According to HSE06, La8Si7Ge (Cm) has a formation energy per atom of -0.8 eV atom⁻¹.
At the PBEsol level, Sb$_\text{Ge}$ (site 1 of 5) in VMo$_3$Ge$_5$Si$_3$ (Pm, no. 6) (substituted fraction x = 1/10) shows a ΔE$_{sub}$ of 0.5 eV.
According to LDA, a sheet of Pb3CdSSe3 (remark: doubtful) has an E$_{vac}$ − E$_{CBM}$ of 3.9 eV.
According to SG4, the Ti-Ta-Cu compound Ti$_2$TaCu$_6$ (P6/mmm, no. 191) (remark: doubtful: it includes the strain energy of another functional's geometry) has a formation energy per atom of -0.1 eV atom⁻¹.
At the PBEsol level, Er$_\text{Al}$ (site 1 of 2) in ordered In$_{0.375}$Ga$_{0.375}$Al$_{0.25}$As (Cm, no. 8) (substituted fraction x = 1/6) shows a lattice parameter along the a axis of 7.176 Å, a b of 4.143 Å, a lattice constant c of 27.15 Å, an avg. dopant–NN distance (4 neighbors) of 2.753 Å and a relative variation of the volume per atom of 1.533 %.
At the r2SCAN level, the Ca-Mn-Bi compound CaMn$_2$Bi$_2$ (P2$_1$/m, no. 11) (remark: not the ground state) shows a volume per atom of 26 Å^3/atom.
According to rigid-ion Morse (force field), the magnesium iron aluminum oxide MgFeAlO$_4$ (Imma, no. 74) (remark: not the ground state) has a volume per atom of 10 Å^3/atom.
At the BEEF-vdW level, C$_\text{i}^{0}$ in ordered W$_{0.375}$Mo$_{0.625}$ (Im$\bar{3}$m, no. 229) (W-rich case, periodic cell with 32 atoms) (remark: doubtful: it includes the strain energy of another functional's geometry) shows a ΔE$_f$ of 2.0 eV.
According to r2SCAN, the rubidium silver rhodium chloride Rb$_2$AgRhCl$_6$ (Fm$\bar{3}$m, no. 225) has an electron effective mass m* of 0.46 m_0.
At the vdW-DF2 level, Ti$_8$N$_3$O$_2$ (C2/m, no. 12) shows an average DOS within approximately ±0.4 eV of the Fermi level of 0.684 states/eV per atom.
At the HISS level, a (100) slab of Fe-Ir compound Fe$_2$Ir (C2/m, no. 12) (16.7 Å thin film) shows a net magnetization of 2.5 μ_B/atom.
At the r2SCAN level, Va$_\text{Ti}^{0}$ in ordered Hf$_{0.5}$Ti$_{0.5}$O$_2$ (Pnc2, no. 30) (24-atom host supercell) shows a total spin moment per cell of 4 μ_B and a largest atomic spin magnetic moment of 0.730 μ_B.